ordered In₀.₈₇₅Ga₀.₁₂₅Se, neutral missing indium atom (VIn) (site 3 of 3) in a sheet, 32-atom cell, μ_i = μ_i(pure element) / DFT-LDA (remark: doubtful: it includes the strain energy of another functional's geometry) / defect formation enthalpy ΔH_f: 2.50 eV
tetragonal Pt (I4/mmm, #139), lutetium on a lattice site (LuPt), on 1 of 36 sublattice sites / HSE06 hybrid DFT / substitution energy E_sub: -4.56 eV
tetragonal Rh₂MgCa₂ (P4/mbm, #127) / DFT (PBEsol) / elastic stiffness constant C33: 103.8 GPa / elastic stiffness constant C44: 31.93 GPa / Poisson's ratio (Voigt–Reuss–Hill average): 0.301 / longitudinal wave velocity of the polycrystalline aggregate: 4.662 km s⁻¹ / shear sound speed (polycrystalline): 2.487 km s⁻¹ / Debye temperature from elastic constants: 301.1 K
hexagonal Hf₄C₂SiGe(112̄0) (P6̄m2, #187), film thickness 6.5 Å / MACE-MPA-0 (machine-learned potential) / surface energy γ: 1.93 J/m²
cubic AlIrFeNb(110) (F4̄3m, #216), film thickness 8.6 Å / HSE06 hybrid DFT / total magnetic moment per atom: 0.52 μB per atom
half-Heusler AlLiSi, antimony-on-silicon substitution (SbSi), on 1 of 16 sublattice sites / r2SCAN meta-GGA / lattice constant a: 5.946 Å / mean dopant-site bond length (CN = 8): 2.746 Å / relative change in mean atomic volume: 1.417 %
triclinic Ge₈S₃SeTe₄ (P1, #1), boron-on-germanium substitution (BGe) (site 2 of 8), on 1 of 16 sublattice sites / r2SCAN meta-GGA / theoretical energy of the lowest unoccupied state relative to the highest occupied state: 0.047 eV
InAgAu, (001)-oriented film, slab thickness of about 9 Å / HSEsol / theoretical band gap: 0.00 eV
orthorhombic Ga₃Pt₄YLa₂ (C222, #21), neutral antisite gallium on the platinum sublattice (GaPt) (site 3 of 3), 30-atom supercell / r2SCAN meta-GGA / electronic density of states near the Fermi level (within about 0.4 eV): 0.587 states/eV per atom
hexagonal Ni₆RhCr (P6̄m2, #187) / DFT (PBEsol) / lattice constant a: 4.988 Å / lattice constant c: 4.065 Å
SnPb₂S₃, (100)-oriented film, around 8 Å thick, {110} surface in the parent cubic setting / HISS+SOC / theoretical smallest direct gap: 1.436 eV
ScPt2Zn (P63/mmc) / HSE06 hybrid DFT / electronic density of states near the Fermi level (within about 0.2 eV): 0.338 states/eV per atom
monoclinic HfGeN₂O(010) (Cc, #9), film thickness 6.2 Å / r2SCAN meta-GGA (remark: doubtful: the cells may differ in a second way, such as a distortion that only some of them made, so their differences needn't come from the stated change) / ionisation energy: 5.77 eV
rhombohedral Pd₃B₂ (R3̄c, #167) / MS-B86bl / heat of formation: -0.18 eV atom⁻¹
HfZr3O (R-3m), F substituting for O, 1 in 7 / HSE06 hybrid DFT / electronic density of states near the Fermi level (within about 0.4 eV): 0.575 states/eV per atom
trigonal BiHgCsF₆ (P312, #149) / r2SCAN meta-GGA / lattice constant a: 6.269 Å / lattice constant c: 6.140 Å / ρ: 5.217 g/cm3 / average nearest-neighbor distance: 2.360 Å / minimum interatomic distance: 2.268 Å
Hf3Si2 (P4/mbm), (100) surface, 17.4 Å film / HSE06 hybrid DFT / electronic density of states near the Fermi level (within about 0.2 eV): 0.526 states/eV per atom
trigonal CdScCsBr₆(112̄0) (P312, #149), film thickness 14.0 Å / PET-MAD-S 1.6 (machine-learned potential) / surface energy γ: 0.16 J/m²
tetragonal AlRh₂Ta (I4/mmm, #139) / TASK / electronic density of states near the Fermi level (within about 0.4 eV): 0.357 states/eV per atom
orthorhombic Sn₂Sr₃O₇ (Cmcm, #63), indium-on-strontium substitution (InSr) (5-fold site), on 1 of 6 sublattice sites / PBEsol0 (remark: doubtful) / total spin moment per cell: 0.000 μ_B / largest on-site spin moment: 0.000 μ_B
SrMgZn2F8 (Cmmm) / HISS / theoretical band gap: 8.38 eV
orthorhombic VNiO₄ (Imma, #74), tungsten-on-vanadium substitution (W_V), on 1 of 6 sublattice sites / r2SCAN meta-GGA / lattice constant a: 5.753 Å / b-axis length: 6.145 Å / lattice constant c: 6.739 Å / mean dopant-site bond length (CN = 6): 1.927 Å / relative change in mean atomic volume: 1.665 %
Sn4PtS10 (C2/m), sheet, 1 layer / rev-vdW-DF2 / theoretical smallest direct gap: 1.420 eV
monoclinic PdCaF₅ (C2/c, #15), oxygen-on-fluorine substitution (OF) (site 1 of 3), x_O = 10% / DFT (PBEsol) / total spin moment per cell: 1 μ_B / largest on-site spin moment: 0.556 μ_B